Calculated properties

1. defect chalcopyrite zinc aluminum selenide: PET-OMAD-S (machine-learned potential) G_Hill 26.74 GPa, Hill Young's modulus EH 65.97 GPa, C11 61.15 GPa, C12 27.71 GPa, C13 31.50 GPa, C33 69.01 GPa
2. trigonal Ge6SSe4Te [P3m1]: PBEsol G_Hill 30.96 GPa, Hill Young's modulus EH 76.49 GPa, C11 114.9 GPa, C12 25.45 GPa, C13 29.56 GPa
3. CdHg4SeTe4 [R3m]: SevenNet-l3i5 (machine-learned potential) G_Hill 11.91 GPa, Hill Young's modulus EH 32.03 GPa, C11 55.16 GPa, C12 26.56 GPa, C13 22.12 GPa, C33 57.00 GPa
4. ZrAgAu4 [F-43m]: MACE-MPA-0 (machine-learned potential) G_Hill 34.49 GPa, Hill Young's modulus EH 95.19 GPa, C11 158.2 GPa, C12 119.5 GPa, C44 50.72 GPa, Hill-averaged Poisson ratio 0.380
5. tetragonal ZnYPd2 [P4/mmm]: PET-OMat-S (machine-learned potential) G_Hill 31.09 GPa, Hill Young's modulus EH 84.60 GPa, C11 123.4 GPa, C12 87.79 GPa, C13 85.88 GPa, C33 148.3 GPa
6. MgZn2S2Se [P3m1]: PET-OMat-S (machine-learned potential) G_Hill 24.74 GPa, Hill Young's modulus EH 65.08 GPa, C11 99.38 GPa, C12 41.19 GPa, C13 34.83 GPa, C33 107.7 GPa
7. monoclinic Hg3STeSe [P21]: Stillinger-Weber (force field) G_Hill 18.35 GPa, Hill Young's modulus EH 49.33 GPa, maximum zone-centre vibrational frequency of the computational cell 336.6 cm^-1, mixing energy relative to Hg3SSe2 and Hg3STe2 in the Cmc21 structure 2.263 meV per atom, Hill-averaged Poisson ratio 0.344, polycrystalline longitudinal sound velocity 3.089 km/s
8. TiPtCuIn [F-43m]: PET-OMat-S (machine-learned potential) G_Hill 28.81 GPa, Hill Young's modulus EH 81.00 GPa, C11 150.4 GPa, C12 139.3 GPa, C44 71.60 GPa, Hill-averaged Poisson ratio 0.406
9. YCoC2 [Amm2]: PET-OMAD-S (machine-learned potential) G_Hill 93.38 GPa, Hill Young's modulus EH 238.0 GPa, Hill-averaged Poisson ratio 0.274, polycrystalline longitudinal sound velocity 6.998 km/s, S-wave velocity of the polycrystalline material 3.904 km/s, Debye temperature (elastic) 570.9 K
10. triclinic Hg3MgZn3Se7 [P1]: PET-OMat-S (machine-learned potential) G_Hill 19.16 GPa, Hill Young's modulus EH 50.65 GPa, maximum zone-centre vibrational frequency of the computational cell 271.7 cm^-1, mixing energy relative to Hg3Zn4Se7 and Hg3Mg4Se7 in the R3 structure 1.737 meV per atom, Hill-averaged Poisson ratio 0.321, polycrystalline longitudinal sound velocity 3.468 km/s
11. tetragonal Ag4Mg2InGa [P4/mmm]: PET-OMat-S (machine-learned potential) G_Hill 17.57 GPa, Hill Young's modulus EH 48.56 GPa, Hill-averaged Poisson ratio 0.382, polycrystalline longitudinal sound velocity 3.506 km/s, S-wave velocity of the polycrystalline material 1.532 km/s, Debye temperature (elastic) 195.0 K
12. tetragonal TaRhRu2 [I-4m2]: MACE-MPA-0 (machine-learned potential) G_Hill 127.6 GPa, Hill Young's modulus EH 332.4 GPa, C11 384.8 GPa, C12 222.9 GPa, C13 221.6 GPa, C33 425.3 GPa
13. BaHfAs2 [R-3m]: PET-OMat-S (machine-learned potential) G_Hill 37.52 GPa, Hill Young's modulus EH 94.37 GPa, C11 107.5 GPa, C12 32.99 GPa, C13 47.25 GPa, C33 116.9 GPa
14. orthorhombic Ca3SeC3 [Cmmm]: PET-MAD-S 1.6+D3(BJ) (machine-learned potential) G_Hill 28.97 GPa, Hill Young's modulus EH 74.75 GPa, Hill-averaged Poisson ratio 0.290, polycrystalline longitudinal sound velocity 6.023 km/s, S-wave velocity of the polycrystalline material 3.275 km/s, Debye temperature (elastic) 396.4 K
15. tetragonal Ru3ZnGa2 [P4/mmm]: PET-OMat-S (machine-learned potential) G_Hill 76.31 GPa, Hill Young's modulus EH 201.7 GPa, C11 252.8 GPa, C12 159.9 GPa, C13 155.5 GPa, C33 245.9 GPa
16. trigonal Hf2Zr2CN3 [P-3m1]: SevenNet-0 (machine-learned potential) G_Hill 103.0 GPa, Hill Young's modulus EH 272.1 GPa, C11 396.2 GPa, C12 191.2 GPa, C13 169.5 GPa, C33 435.2 GPa